DFT results

| Formula | Symmetry | Case | Theory | Remark | Result |
|---|---|---|---|---|---|
| threefold-coordinated Al with a dangling bond (bonded to three N) near Si3N4/Al0.25Ga0.75N interfaces on polar Al0.25Ga0.75N faces | - | 0.7 Å into the Al0.25Ga0.75N from interface 1, the metal face, (0001), of Al0.25Ga0.75N against Si3N4, total charge +1, reaction: Al-H + H on an anion → bare Al + H2 | r2SCAN + harmonic transition-state theory | one path at one site in one model; only H's modes are counted; no tunnelling; not checked against measurements | kinetic isotope effect on the forward rate, hydrogen over deuterium (at 125 °C) 2.1; kinetic isotope effect on the forward rate, hydrogen over deuterium (at 400 °C) 1.5; kinetic isotope effect on the reverse rate, hydrogen over deuterium (at 125 °C) 1.4; kinetic isotope effect on the reverse rate, hydrogen over deuterium (at 400 °C) 1.4 |
| germanium (Ge) | Fd-3m | struck Ge lattice atom, 4-fold coordinated by Ge, 144 atoms in the cell, 0 K, knock-on direction ≈3° from [110] and 37° from an outward bond vector, Ge atom 4.0 Å ahead and 0.2 Å off that line | r2SCAN molecular dynamics | not checked against measurements; from the kinematics of one head-on collision with a free atom | minimum Xe ion energy to give the threshold recoil (for any lasting damage) 33.9 eV; minimum electron energy to give the threshold recoil (for any lasting damage) 635 keV |
| CH2 adsorbed on bare Ru(0001) | - | coverage 0.99 per nm², intact | vdW-DF2 | the same calculation in r2SCAN+rVV10 missed its lab check | adsorption energy (negative if bound) -3.83 eV |
| Si0.5Ge0.5(100) with Si–OH and Ge–H on every dimer, alternating sides along the dimer row | - | O atom (bonded to Mo; one of 2 alike) of intact adsorbed MoO2Cl2, adsorbed at an areal density of 0.82/nm² | HSE06 ΔSCF on r2SCAN+rVV10 geometries | its lab check passed, but had no case like this; one random arrangement of the alloy; at best metastable, as a reacted form is lower; less sure, as electrons probably drifted into a level that the hole pulls down | core-level O 1s binding energy (from the vacuum level of the adsorbate-free surface, calibrated to one measured line) 535.39 eV |
| hydroxylated (-111) surface of monoclinic HfO2 with 2.3 terminal and 2.3 bridging OH groups per nm² | - | surface Hf atom (bonded to 6 O, and to Cl of the adsorbate; 1.8 Å below the adsorbate-free surface's top heavy atom; one of 3 alike) beside the adsorbed product of the step O-H* + MoCl5 → O-MoCl4* + HCl, adsorbed at an areal density of 0.76/nm² | r2SCAN on r2SCAN+rVV10 geometries | the product may have lower forms | Bader charge of Hf (ground state) 2.63 e; Bader charge of Hf (with the core hole, counting its charge) 2.74 e; range of the initial-state Hf 4f7/2 shifts over the like atoms (highest less lowest) 0.10 eV |
| low-density amorphous InGaZnO4 (5.53 g/cm³) | - | O atom (bonded to 1 In, 1 Ga and 2 Zn; to 1 In, 1 Ga and 1 Zn without the defect; 2.58 Å from the defect) at an O vacancy (charge 0; the missing O was bonded to 1 In, 1 Ga and 1 Zn; nearest metals Ga at 1.6 Å, In at 1.8 Å, Zn at 1.9 Å, Zn at 3.1 Å and Zn at 3.1 Å) | r2SCAN | such values missed their lab check; a learned potential made the glass; includes a lasting rearrangement of the glass | quadrupole coupling C_Q of ¹⁷O 6.34 MHz; field-gradient asymmetry η 0.69 |
| AlH2(N(CH3)2)* → AlH2* + N(CH3)2* on Al/Ir-terminated IrAl(110) | - | - | r2SCAN+rVV10//rev-vdW-DF2 | the same calculation in rev-vdW-DF2 missed its lab check; a bond is so stretched that an adsorbate may be little more than its pieces | activation barrier from the adsorbed reactant 1.09 eV |
| gas-phase reaction TiCl2(NH2)2 → TiCl(NH2)2 + Cl | - | - | CCSD(T)//PBE0-D3(BJ) | - | bond dissociation enthalpy at 298 K 414.5 kJ/mol |
| gaseous B(OH)2 | - | name: dihydroxoboron | PBE0-D3(BJ)//ωB97X-D3(BJ) | not checked against measurements | vertical ionization energy 8.60 eV; adiabatic ionization energy 6.86 eV; vertical electron affinity 0.12 eV; adiabatic electron affinity 0.33 eV; anion vertical detachment energy 0.65 eV |
| SiO2 (amorphous, 4.1 surface OH per nm²) | - | intact adsorbed HF, adsorbed at an areal density of 0.69/nm² | r2SCAN on r2SCAN+rVV10 geometries | one small patch, and a learned potential made the glass; the surface is metastable, as it has a lower form | shift of the vacuum level by the adsorbate (relative to the adsorbate-free surface) 0.10 eV |
| the gas-phase ion-pair formation e⁻ + RuBr2(CO)3 → RuBr2(CO)2⁻ + CO⁺ + e⁻ | - | - | r2SCAN-D4//ωB97X-D3(BJ) | not checked against measurements | thermochemical threshold energy at 0 K 12.15 eV |
| vacuum-separated ZrO2 (112) slab containing 8 cation planes and constructed from the tetragonal structure (space group P42/nmc) | - | indexed with a = 3.6 Å, b = 3.6 Å, c = 5.2 Å, clean slab biaxially strained by -3% | one-shot HSE06 on r2SCAN+rVV10 orbitals and geometries | not checked against measurements; it may have no barrier to the lower form; only metastable; the k-mesh can miss a band edge | electron affinity (from the bulk band edge, mean of both faces) 2.06 eV |
| Ru_6 on fully CH3-terminated Si(111) (one CH3 on each top Si atom) | - | lowest-energy isomer identified, without surface reaction | rev-vdW-DF2 | the same calculation in r2SCAN+rVV10 missed its lab check; a much lower form may have been missed; rests on an intact structure that is metastable against reacting with the surface | energy to split into adsorbed clusters of 4 and 2 atoms 6.08 eV |
| ordered Hf0.5Zr0.5O2 | Pc | point defect Pt_Hf, μ_tot(q = +1) = 1 μB, μ_tot(q = 0) = 0 μB | DD-r2SCAN | the host also self-traps holes; from an extrapolated curve; such barriers missed their lab check, and real ones can be far lower | classical capture barrier from the configuration-coordinate curves (hole capture at charge 0) 0.06 eV |
| gas-phase ion-pair formation e⁻ + EtCHO → CH3CHCHO⁺ + H⁻ + e⁻ | - | parent molecule: propanal | B2GP-PLYP-D3(BJ)//ωB97X-D3(BJ) | not checked against measurements | thermochemical threshold energy at 0 K 11.93 eV |
| the intermediate in the aqueous cleavage of the Si-F bond of Si(OSiH3)2(OH)-F (a cluster model of fluorinated SiO2) by acid hydrolysis with H3O⁺ | - | 3 further explicit waters, etchant at 1 mol/L, associative path; at this point: adduct | ωB97M-V/SMD//B3LYP-D4 | - | Si-F Wiberg bond order (bond to the leaving group) 0.52; intrinsic atomic orbital charge on the central Si 1.93 e; intrinsic atomic orbital charge on the leaving F -0.62 e |
| gas-phase silylation Rh(acac)3 + SiH4 → Rh(SiH3)(acac)2 + Hacac | - | Hacac: acetylacetone (enol), acac: acetylacetonate | r2SCAN-D4//ωB97X-D3(BJ) | not checked against measurements; part of the path wasn't followed, so the barrier may be higher | activation enthalpy at 298 K (from separated reactants, singlet path) 100.0 kJ/mol |
| amorphous Ga2O3 containing an O_i defect | - | at a site where it rests at charge 0 as a peroxide ion, with O bonded to Ga at 2.14 Å, Ga at 2.16 Å, and O bonded to Ga at 1.84 Å | HISS | a learned potential made the glass; not checked against measurements, and a related check on crystals missed; one site in one model | transition level below conduction band (0/-2) 2.19 eV; transition level above valence band (0/-2) 2.49 eV |
| reaction AlH(acac)* → Al(acac)* + H* on Al-terminated RuAl(100) | - | acac: acetylacetonate | optB88-vdW//rev-vdW-DF2 | this method puts whole depositions too far uphill | reaction energy (each species adsorbed separately) 0.60 eV |
| Al(N(CH3)2)* → Al* + N(CH3)2* on the Mo(110) surface | - | - | optB88-vdW//rev-vdW-DF2 | the same calculation in rev-vdW-DF2 missed its lab check | activation barrier from the adsorbed reactant 0.56 eV |
| gaseous TiHCl2⁻ | - | triplet, anion of: dichlorohydridotitanium | PBE0-D3(BJ)//ωB97X-D3(BJ) | the singlet is spin-contaminated, so the true gap is probably about twice this | electronic energy of the singlet relative to the triplet 0.30 eV |
| PtAl2 | Fm-3m | F trapped at a vacancy of Pt, F next to 2 Al, including the vacancy's formation, F taken from HF with release of H2, removed Pt referred to the pure element | r2SCAN | not checked against measurements | solution energy (without zero-point energy) 2.49 eV; solution energy (with zero-point energy) 2.42 eV |
| rutile modification of TiO2 | - | epitaxial (001) film, -0.5% in-plane biaxial strain, P42/mnm symmetry | r2SCAN+rVV10 | not checked against measurements | strain energy relative to the stress-free cell 1.9 meV per formula unit; mean in-plane stress (positive if tensile) -2.0 GPa |
| Cl-covered Si0.75Ge0.25(001)-2×1, coherently strained to Si (−1.0% in-plane strain) | - | reaction GeH4(g) + Cl* → H* + GeH3Cl(g) (exchange with a surface group; the two bonds swap partners) at a surface Si atom, 2.36 nm² surface cell | HSE06-D3(BJ)//r2SCAN+rVV10 | not checked against measurements; one random arrangement of the alloy | activation barrier (from the adsorbed state) 1.53 eV; transition-state energy (relative to the separated reactants) 1.37 eV; reverse barrier (from the adsorbed products) 1.24 eV; overall barrier (largest rise from any state to a later one, desorption included) 1.53 eV |